Calculated properties

Within DFT-PBEsol, intermetallic Mn2Pd4MgBi (space group C2/m) is found to have a cell parameter a of 7.708 Å, a b-axis lattice constant of 4.454 Å, a c of 7.907 Å, a density of 9.941 g cm⁻³, an avg. NN distance rNN of 2.657 Å and an average bond length from Mg to its 8 closest atoms of 2.692 Å.
Within DFT-PBEsol, intermetallic Pt8PdAl2(001) (space group C2/m) (5.9 Å slab) is found to have an E_surf of 2.0 J/m2.
A neutral Cu-on-Ta antisite (next to 8 Al and 4 Cu) in intermetallic Ta2CuAl5 (space group P4/mmm) (supercell of 32 atoms) was studied in WC, where its N(E) within ~0.4 eV of EF equals 0.410 states/eV per atom.
A neutral vacancy on the Se sublattice (site 2 of 3) in ordered HfS0.5Se1.5 (space group P3m1) (24-atom simulation cell, with respect to the elemental phases) was studied in DFT (LDA) (remark: doubtful: it includes the strain energy of another functional's geometry), where its energy of formation equals 3.8 eV.
Within DFT-r2SCAN, a (110) film of Ir4Co5 (about 11 Å thick ({100} on the underlying cubic axes), with Ni for the outermost Co) is found to have a N(E) within ~0.2 eV of EF of 1.145 states/eV per atom, an electron spin polarization in an energy window around EF of -20.55 % and a largest atomic spin magnetic moment of 1.910 μB.
Cl substituting for O (site 2 of 3) in Cs2LiMnO4 (space group Cmc21) (1 in 16) was studied in r²SCAN+rVV10, where its total spin moment ms of the cell equals 9 μB and its largest atomic spin magnetic moment equals 2.316 μB.
Within vdW-DF3-opt2, a film with its surfaces parallel to the (10-10) planes of intermetallic Sc3Pt2 (≈12 Å thick, Pt → Ni substitution at the outermost Pt sites) is found to have a vacuum work function of 3.8 eV.
SrZn2GeSi(100) (space group I4mm) (8.7 Å slab) was studied in r²SCAN+SOC, where its vacuum work function equals 3.4 eV.
Cd at the Ta position (site 3 of 3) in tantalum selenide TaSe2 (space group P-6m2) (1-in-12 replacement) was studied in r²SCAN+D3(BJ)-ATM, where its substitutional energy equals 3.0 eV.
intermetallic NpAl4(100) (space group Imma) (4.4 Å slab) was studied in SOGGA (remark: not the ground state), where its largest atomic spin magnetic moment equals 3.961 μB.
Within DFT-r2SCAN, Al at the Sn position (site 2 of 2) in ordered Sn0.25Si0.75 (space group P3m1) (1-in-8 replacement) is found to have a substitutional energy of -0.2 eV.
Within HSE06+D3, an atomically thin sheet of HfTeSe4 (space group C2/m) (1-layer-thick film) is found to have a calculated minimum vertical band gap of 1.499 eV.
Within DFT-HSE06, a neutral vacancy on the Al sublattice in delta-LiAlO2 (40-atom simulation cell, with respect to the elemental phases) (remark: doubtful: it includes the strain energy of another functional's geometry) is found to have an energy of formation of 13.5 eV.
Zn at the Li position in LiMnBO3 (space group P-6) (1-in-6 replacement) was studied in PBEsol+DMFT (remark: not the ground state), where its largest local d moment surviving at long times in the paramagnet equals 4.856 μB and its maximum instantaneous local moment of a d shell equals 4.870 μB.
Within optPBE-vdW, a neutral vacancy on the N sublattice (next to 1 Cu) in lanthanum copper nitride La3CuN3 (space group P4/mmm) (28-atom simulation cell, with respect to the elemental phases) (remark: doubtful: it includes the strain energy of another functional's geometry) is found to have an energy of formation of 2.9 eV.
The (10-10) surface of TaWCo4 (space group P-3m1) (8.1 Å film) was studied in DFT-r2SCAN (remark: doubtful: it includes the strain energy of another functional's geometry), where its E_surf equals 3.1 J/m2.
Within DFT-PBEsol, the (100) surface of NpOS (space group P4/nmm) (9.4 Å film) is found to have an avg. NN distance rNN of 2.375 Å, a slab thickness between the outermost nuclei of 8.652 Å and a minimum distance between any two atoms of 2.098 Å.
HfTi4C2N3 (space group C2/m) was studied in DFT-PBEsol, where its bulk modulus K equals 278 GPa.
Within DFT-r2SCAN, a (100) film of Sc4GeS3 (about 8 Å thick) (remark: doubtful) is found to have a N(E) within ~0.2 eV of EF of 0.319 states/eV per atom.
Within DFT-PBEsol, the hafnium ruthenium carbide Hf2Ru6C (space group Fm-3m) is found to have a VRH Poisson's ratio of 0.297, a polycrystalline longitudinal elastic wave velocity vl of 5.871 km/s, a polycrystalline shear wave velocity of 3.157 km/s and a Debye temperature derived from elastic moduli of 437.4 K.
Within r²SCAN+SOC, a (100) slab of titanium tantalum germanide TiTa2Ge2 (space group P4/mbm) (6.7 Å slab) (remark: doubtful: it includes the strain energy of another functional's geometry) is found to have an E_surf of 2.6 J/m2.
the ruthenium tungsten oxide RuWO5 (space group Pmma) was studied in PBEsol+DMFT, where its largest local d moment surviving at long times in the paramagnet equals 0.150 μB and its maximum instantaneous local moment of a d shell equals 1.502 μB.
Within DFT-PBEsol, Cs2GeCl5Br (space group I4mm) is found to have a wavenumber of the lowest-lying optical phonon at the Brillouin zone centre (negative if imaginary) of 45.77 cm-1.
Zn substituting for Cu in stannite Cu2CdSiTe4 (space group I-42m) (1 in 8) was studied in DFT-r2SCAN (remark: doubtful), where its substitutional energy equals 0.2 eV.